Calculated properties

According to HSE06 on r2SCAN geometries, an O atom (bonded to 4 In; 2.86 Å from the defect) at interstitial H (charge -1; as H on metal; nearest metals In at 1.8 Å, Zn at 2.3 Å, Zn at 2.7 Å, Zn at 2.9 Å and Zn at 3.0 Å) in amorphous InZnO_x (In/Zn = 1/1) (remark: such values missed their lab check; a learned potential made the glass; usually not the lowest form at this charge; includes a lasting rearrangement of the glass) has a ¹⁷O quadrupolar coupling constant C_Q of 1.40 MHz.
According to r²SCAN, an O atom (bonded to 1 In and 3 Zn; 2.68 Å from the defect) at an O vacancy holding one H (charge +1; as H on metal; the missing O was bonded to 1 Ga and 3 Zn; nearest metals Ga at 1.7 Å, Zn at 2.1 Å, Zn at 2.1 Å, Zn at 2.3 Å and Ga at 3.0 Å) in a-In–Ga–Zn–O with cation ratio In:Ga:Zn = 1:3:2 (remark: such values missed their lab check; a learned potential made the glass; the sign means little, as η is near 1) has a ¹⁷O quadrupolar coupling constant C_Q of -2.40 MHz and a η (EFG) of 0.93.
According to r²SCAN, an O atom (bonded to 2 In and 2 Zn at 1.94 to 2.18 Å) in amorphous In-Zn oxide (In:Zn = 1:3) (defect-free, quenched sample 2) (remark: such values missed their lab check; a learned potential made the glass) has a ¹⁷O quadrupolar coupling constant C_Q of 2.31 MHz and a η (EFG) of 0.16.
At the r²SCAN level, an O atom (bonded to 1 In and 2 Ga; 3.86 Å from the defect) at interstitial H (charge -1; as a hydroxyl; nearest metals Ga at 2.4 Å, In at 2.5 Å, Zn at 2.7 Å, In at 2.9 Å and In at 3.0 Å) in InGaZnO$_4$ in a low-density amorphous state at 4.75 g/cm³ (remark: such values missed their lab check; a learned potential made the glass; metals trap two of the electrons, and in HSE06 such forms are almost never as stable as charge +1; the sign means little, as η is near 1) shows a ¹⁷O quadrupolar coupling constant C_Q of 5.26 MHz and a η (EFG) of 0.90.
According to HSE06 on r2SCAN geometries, an O atom (bonded to 4 In; to 3 In without the defect; 2.68 Å from the defect) at interstitial H (charge -1; as a hydroxyl; nearest metals In at 2.4 Å, In at 2.5 Å, In at 2.6 Å, In at 2.8 Å and In at 3.1 Å) in amorphous In2O3 (remark: such values missed their lab check; a learned potential made the glass; the structure isn't a minimum in HSE06; metals trap two of the electrons, and in HSE06 such forms are almost never as stable as charge +1; includes a lasting rearrangement of the glass) has a ¹⁷O quadrupolar coupling constant C_Q of 3.63 MHz.
According to r²SCAN, an O atom (of a hydroxyl; neighbours Ga at 1.94 Å (which has 5 O), Ga at 1.97 Å (5 O); H at 0.968 Å; 0.97 Å from the defect) at interstitial H (charge +1; as a hydroxyl; nearest metals Ga at 2.4 Å, Ga at 2.5 Å, Ga at 3.0 Å, Ga at 3.3 Å and Ga at 3.4 Å) in amorphous Ga2O3 (remark: such values missed their lab check; a learned potential made the glass; the sign means little, as η is near 1) has a ¹⁷O quadrupolar coupling constant C_Q of 7.76 MHz and a η (EFG) of 0.90.
According to LAK on r2SCAN geometries, an O atom (bonded to 2 In and 2 Ga; 2.52 Å from the defect) at interstitial H (charge -1; as H on metal; nearest metals Ga at 1.8 Å, In at 1.9 Å, Ga at 2.8 Å, In at 3.1 Å and In at 3.3 Å) in amorphous In-Ga-Zn oxide (In:Ga:Zn = 2:2:1) (remark: such values missed their lab check; a learned potential made the glass; usually not the lowest form at this charge; the sign means little, as η is near 1) has a ¹⁷O quadrupolar coupling constant C_Q of 1.35 MHz.
At the r²SCAN level, an O atom (bonded to 1 In and 2 Ga; to 1 In and 3 Ga without the defect; 2.20 Å from the defect) at an O vacancy holding two H (charge +2; as one H on metal and a hydroxyl; the missing O was bonded to 1 In and 2 Ga; nearest metals In at 2.0 Å, Ga at 2.2 Å, Ga at 2.2 Å, Ga at 3.2 Å and In at 3.3 Å) in amorphous In-Ga oxide (In:Ga = 1:1) (remark: such values missed their lab check; a learned potential made the glass; the structure isn't a minimum in HSE06) shows a ¹⁷O quadrupolar coupling constant C_Q of 4.22 MHz and a η (EFG) of 0.89.
According to HSE06 on r2SCAN geometries, an O atom (bonded to 4 In; 3.95 Å from the defect) at interstitial H (charge +1; as a hydroxyl; nearest metals Zn at 2.3 Å, In at 2.6 Å, In at 2.7 Å, In at 2.8 Å and In at 2.8 Å) in amorphous In-Zn oxide (In:Zn = 2:1) (remark: such values missed their lab check; a learned potential made the glass) has a ¹⁷O quadrupolar coupling constant C_Q of 3.04 MHz.
At the r2SCAN with semicore states level, an O atom (bonded to 1 In, 1 Ga and 2 Zn at 1.85 to 2.27 Å) in a-In–Ga–Zn–O with cation ratio In:Ga:Zn = 1:1:2 (no defects, quench #2) (remark: such values missed their lab check; a learned potential made the glass) shows a ¹⁷O quadrupolar coupling constant C_Q of 3.07 MHz.
According to HSE06 on r2SCAN geometries, an O atom (bonded to 2 In and 2 Zn; 3.09 Å from the defect) at interstitial H (charge +1; as a hydroxyl; nearest metals In at 2.5 Å, Zn at 2.7 Å, In at 2.8 Å, Ga at 2.9 Å and In at 3.1 Å) in a-In–Ga–Zn–O with cation ratio In:Ga:Zn = 2:1:2 (remark: such values missed their lab check; a learned potential made the glass) has a ¹⁷O quadrupolar coupling constant C_Q of -2.86 MHz.
At the LAK on r2SCAN geometries level, an O atom (bonded to 3 In and 1 Zn; 3.47 Å from the defect) at interstitial H (charge -1; as H on metal; nearest metals In at 2.0 Å, In at 2.1 Å, In at 2.3 Å, Zn at 2.8 Å and Ga at 3.4 Å) in a-In–Ga–Zn–O with cation ratio In:Ga:Zn = 5:1:3 (remark: such values missed their lab check; a learned potential made the glass; usually not the lowest form at this charge) shows a ¹⁷O quadrupolar coupling constant C_Q of 2.00 MHz.
According to LAK on r2SCAN geometries, an O atom (bonded to 4 In; 3.07 Å from the defect) at interstitial H (charge -1; as H on metal; nearest metals In at 1.8 Å, In at 2.1 Å, In at 2.9 Å, In at 2.9 Å and In at 3.2 Å) in a-In–Ga–Zn–O with cation ratio In:Ga:Zn = 10:1:1 (remark: such values missed their lab check; a learned potential made the glass; usually not the lowest form at this charge) has a ¹⁷O quadrupolar coupling constant C_Q of -1.69 MHz.
At the HSE06 on r2SCAN geometries level, an O atom (bonded to 2 In and 1 Ga; 2.79 Å from the defect) at an O vacancy holding one H (charge +1; as H on metal; the missing O was bonded to 3 In and 1 Ga; nearest metals Ga at 2.0 Å, In at 2.3 Å, In at 2.4 Å, In at 2.5 Å and In at 2.9 Å) in a-In–Ga–Zn–O with cation ratio In:Ga:Zn = 3:1:1 (remark: such values missed their lab check; a learned potential made the glass) shows a ¹⁷O quadrupolar coupling constant C_Q of 4.60 MHz.
According to HSE06 on r2SCAN geometries, an O atom (bonded to 1 In and 3 Zn; 2.82 Å from the defect) at interstitial H (charge -1; as H on metal; nearest metals In at 2.1 Å, In at 2.2 Å, In at 2.2 Å, In at 2.9 Å and Zn at 2.9 Å) in amorphous In-Ga-Zn oxide (In:Ga:Zn = 5:1:6) (remark: such values missed their lab check; a learned potential made the glass; usually not the lowest form at this charge) has a ¹⁷O quadrupolar coupling constant C_Q of -3.35 MHz.
According to LAK on r2SCAN geometries, an O atom (bonded to 1 Ga and 2 Zn at 1.83 to 1.92 Å) in a-In–Ga–Zn–O with cation ratio In:Ga:Zn = 1:3:6 (no defects, quench #1) (remark: such values missed their lab check; a learned potential made the glass) has a ¹⁷O quadrupolar coupling constant C_Q of 4.09 MHz.
According to LAK on r2SCAN geometries, an O atom (bonded to 2 In and 1 Ga; 3.38 Å from the defect) at interstitial H (charge +1; as a hydroxyl; nearest metals In at 2.6 Å, In at 2.8 Å, In at 2.8 Å, In at 3.0 Å and Ga at 3.1 Å) in a-In–Ga–Zn–O with cation ratio In:Ga:Zn = 2:1:1 (remark: such values missed their lab check; a learned potential made the glass) has a ¹⁷O quadrupolar coupling constant C_Q of 5.45 MHz.
At the r2SCAN with semicore states level, an O atom (bonded to 3 Ga and 1 Zn at 1.86 to 2.08 Å) in amorphous GaZnO_x (Ga/Zn = 5/1) (no defects, quench #2) (remark: such values missed their lab check; a learned potential made the glass) shows a ¹⁷O quadrupolar coupling constant C_Q of -1.35 MHz.
At the r²SCAN level, an O atom (bonded to 2 Ga and 1 Zn; 2.51 Å from the defect) at an O vacancy (charge 0; the missing O was bonded to 3 Ga; nearest metals Ga at 1.6 Å, Ga at 1.7 Å, Ga at 2.4 Å, Ga at 2.8 Å and Zn at 3.1 Å) in amorphous GaZnO_x (Ga/Zn = 2/1) (remark: such values missed their lab check; a learned potential made the glass; includes a lasting rearrangement of the glass) shows a ¹⁷O quadrupolar coupling constant C_Q of 5.62 MHz and a η (EFG) of 0.35.
According to HSE06 on r2SCAN geometries, an O atom (bonded to 2 In and 2 Zn; 3.79 Å from the defect) at an O vacancy (charge 0; the missing O was bonded to 3 In and 1 Zn; nearest metals In at 1.8 Å, Zn at 2.4 Å, In at 2.6 Å, In at 2.7 Å and In at 3.0 Å) in amorphous InZnO_x (In/Zn = 5/1) (remark: such values missed their lab check; a learned potential made the glass; it may ionize in a larger cell) has a ¹⁷O quadrupolar coupling constant C_Q of -3.21 MHz.
At the LAK on r2SCAN geometries level, an O atom (neighbours Zn at 1.93 Å (which has 4 O), Zn at 2.00 Å (4 O), In at 2.10 Å (5 O), Zn at 2.16 Å (5 O); 2.53 Å from the defect) at an O vacancy (charge +2; the missing O was bonded to 3 In and 2 Zn; nearest metals In at 2.5 Å, In at 2.5 Å, Zn at 2.5 Å, In at 2.6 Å and Zn at 2.7 Å) in amorphous InZnO_x (In/Zn = 1/5) (remark: such values missed their lab check; a learned potential made the glass) shows a ¹⁷O quadrupolar coupling constant C_Q of 2.75 MHz and a η (EFG) of 0.44.
At the HSE06 on r2SCAN geometries level, an O atom (bonded to 2 In, 1 Ga and 1 Zn; to 2 In and 1 Zn without the defect; 3.08 Å from the defect) at an O vacancy (charge +2; the missing O was bonded to 4 In; nearest metals In at 2.3 Å, In at 2.3 Å, In at 2.6 Å, In at 2.6 Å and In at 3.3 Å) in a-In–Ga–Zn–O with cation ratio In:Ga:Zn = 4:2:3 (remark: such values missed their lab check; a learned potential made the glass) shows a ¹⁷O quadrupolar coupling constant C_Q of 2.26 MHz.
According to LAK on r2SCAN geometries, an O atom (bonded to 1 In and 3 Zn; 3.25 Å from the defect) at an O vacancy holding one H (charge +1; as H on metal; the missing O was bonded to 4 Zn; nearest metals Zn at 1.9 Å, Zn at 2.1 Å, Zn at 2.4 Å, Zn at 2.8 Å and Zn at 2.9 Å) in a-In–Ga–Zn–O with cation ratio In:Ga:Zn = 1:1:4 (remark: such values missed their lab check; a learned potential made the glass) has a ¹⁷O quadrupolar coupling constant C_Q of -1.89 MHz.
According to HSE06 on r2SCAN geometries, an O atom (bonded to 3 In and 1 Ga; 2.57 Å from the defect) at an O vacancy holding two H (charge 0; as two H on metals; the missing O was bonded to 4 In; nearest metals In at 2.1 Å, In at 2.2 Å, In at 2.6 Å, In at 2.6 Å and In at 3.5 Å) in amorphous InGaO_x (In/Ga = 2/1) (remark: such values missed their lab check; a learned potential made the glass) has a ¹⁷O quadrupolar coupling constant C_Q of 2.38 MHz.
According to r²SCAN, an O atom (bonded to 3 In; 2.01 Å from the defect) at interstitial H (charge -1; as a hydroxyl; nearest metals In at 2.6 Å, In at 2.7 Å, In at 3.0 Å, In at 3.0 Å and In at 3.1 Å) in amorphous In-Ga-Zn oxide (In:Ga:Zn = 3:1:2) (remark: such values missed their lab check; a learned potential made the glass; the structure isn't a minimum in HSE06; it may ionize in a larger cell; metals trap two of the electrons, and in HSE06 such forms are almost never as stable as charge +1; includes a lasting rearrangement of the glass) has a ¹⁷O quadrupolar coupling constant C_Q of 2.76 MHz and a η (EFG) of 0.61.
At the HSE06 on r2SCAN geometries level, an O atom (bonded to 2 Ga and 2 Zn; 3.12 Å from the defect) at an O vacancy holding one H (charge -1; as H on metal; the missing O was bonded to 2 Ga and 2 Zn; nearest metals Ga at 1.3 Å, Zn at 1.8 Å, Zn at 2.1 Å, Zn at 3.2 Å and Zn at 3.4 Å) in amorphous GaZnO_x (Ga/Zn = 1/1) (remark: such values missed their lab check; a learned potential made the glass; metals trap two of the electrons, and in HSE06 such forms are almost never as stable as charge +1) shows a ¹⁷O quadrupolar coupling constant C_Q of -1.97 MHz.